{"compound": "Ge₂S₃", "space_group": "C2/m, no. 12", "method": "r2SCAN+rVV10", "ΔH_f [eV atom⁻¹]": -0.30}
{"compound": "Ba₄Co₂O₉", "space_group": "P3̄m1, no. 164", "method": "DFT (r2SCAN)", "ΔH_f [eV atom⁻¹]": -2.00}
{"compound": "Ho₂Mo₂C₃", "space_group": "C2/m, no. 12", "method": "DFT (r2SCAN)", "ΔH_f [eV atom⁻¹]": -0.48}
{"compound": "Lu₂CuO₄", "space_group": "I4/mmm, no. 139", "method": "r2SCAN+U", "ΔH_f [eV atom⁻¹]": -2.97}
{"compound": "KSnSb", "space_group": "P6₃mc, no. 186", "method": "HSE06+D3", "ΔH_f [eV atom⁻¹]": -0.39}
{"compound": "CrTa₃S₆", "space_group": "P6₃22, no. 182", "method": "r2SCAN+rVV10", "ΔH_f [eV atom⁻¹]": -1.28}
{"compound": "Cr₄SiS₈", "space_group": "F4̄3m, no. 216", "method": "DFT (r2SCAN)", "ΔH_f [eV atom⁻¹]": -0.93}
{"compound": "ZnSiO₃ ilmenite", "lab value": "ZnSiO3 (phase not stated): formation enthalpy = -306.95 kcal/mol, or -2.6621 eV/atom (298 K)", "method": "DFT (r2SCAN)", "ΔH_f [eV atom⁻¹]": -2.38}
{"compound": "stannite-type Cu₂ZnSiSe₄", "method": "DFT (r2SCAN)", "ΔH_f [eV atom⁻¹]": -0.49}
{"compound": "Zr2N", "space_group": "P42/mnm", "method": "DFT (r2SCAN)", "ΔH_f [eV atom⁻¹]": -1.38}
{"compound": "PbDy₂O₂", "space_group": "I4/mmm, no. 139", "method": "DFT (r2SCAN)", "ΔH_f [eV atom⁻¹]": -2.84}
{"compound": "W₂CuAl₅", "space_group": "P4̄m2, no. 115", "method": "DFT (r2SCAN)", "ΔH_f [eV atom⁻¹]": -0.20}